Computed values

compound, space group, system, functional, remark, result
RbClF, P4/mmm, (110) surface, band alignment in G0W0 (on r2SCAN's bands), -, ionisation energy by G0W0 at the most stable face 7.87 eV; electron affinity by G0W0 at the most stable face 1.44 eV
PbCd7Si8As4P12, P1, -, r2SCANh, -, calculated band gap 0.43 eV
(111) Pd6ZrLi surface, Fm-3m, sites: 2, "RPA, on RPBE's structures", -, adsorption energy of H in the RPA -0.77 eV; adsorption energy of CO in the RPA -1.60 eV; adsorption energy of H less that of CO in the RPA 0.83 eV
(010) Mo2Nb5Ta5 surface, C2/m, -, DFT-r2SCAN, "on (010), next to Nb and Ta", barrier to splitting adsorbed N2 in r2SCAN 0.82 eV; energy of N2's fragments side by side in r2SCAN -4.88 eV; transition-state energy for splitting N2 in r2SCAN -2.447 eV
CuNi4La2Ge3, P4mm, -, DFT-r2SCAN, the magnetic order is undecided, net magnetic moment 0.08 μB/atom
strontianite (SrCO3), -, -, "r2SCAN (on a learned potential's structures, which DFT didn't relax again where its forces were small, with any size correction from that potential's own relaxations)", -, migration barrier for interstitial Cu along the easiest path 0.797 eV
Sr2SiS4, P21/m, -, DFT-r2SCAN, -, volume 24.6 Å³/atom
(10-12) BeZrSi surface, P6_3/mmc, -, DFT-PBEsol, -, surface energy 2.22 J/m2
SnSiO3, R-3, -, r2SCAN+rVV10, -, net magnetic moment 0.00 μB/atom
(11-20) SnZrCu2 surface, P6_3/mmc, -, DFT-r2SCAN, -, adsorption energy of H by r2SCAN -0.739 eV
(102) AlSc2H2 surface, I4/mmm, -, DFT-r2SCAN, -, surface energy 1.39 J/m2
Ta4N5, I4/m, compare: mixture, RPBE, -, volume in RPBE 11.48 Å³ per atom; formation energy in RPBE -0.906 eV per atom
(10-10) AlGeO3 surface, P-31m, -, the study of adsorption in HSE06 (starting from r2SCAN's structures), -, adsorption energy of OH by HSE06 1.58 eV
MoYN2, Pnma, -, DFT-r2SCAN, -, net magnetic moment 0.00 μB/atom
W4Ta, I4/m, -, RPBE, -, adsorption energy of H by RPBE -0.74 eV; adsorption energy of H less that of OH by RPBE 0.30 eV
InPdLu, P-62m, "neutral palladium vacancy, under palladium-rich conditions", DFT-r2SCAN, -, formation energy 1.53 eV
IrBiO4, P2_1/c, -, r2SCANh, -, net magnetic moment 0.00 μB/atom
(111) Co3Ca2O8 surface, C2/m, -, DFT-r2SCAN, -, surface energy 1.12 J/m2
OsNiSb4, P2_1, -, DFT-r2SCAN, -, volume 21.7 Å³/atom
Lu2Sn2O7, Fd-3m, (331) surface, DFT-r2SCAN, may be polar, surface energy 1.52 J/m2
Rh2SrGe2, I4/mmm, -, DFT-r2SCAN, -, volume 19.1 Å³/atom
WCrB, Pnma, -, DFT-r2SCAN, -, net magnetic moment 0.00 μB/atom
Ga3Cu2Zr2, Cmcm, -, r2SCAN+rVV10, -, elongation of the equilibrium shape 1.06; flatness of the equilibrium shape 1.038; share of the equilibrium shape on its main form of face 29 %; mean surface energy of the equilibrium shape 1.94 J/m²; formation energy of a 5 nm particle -0.274 eV per atom; sphericity of the equilibrium shape 0.96
(111) MoTi7Ca32N32 surface, P1, -, DFT-r2SCAN, may be polar, surface energy 1.08 J/m2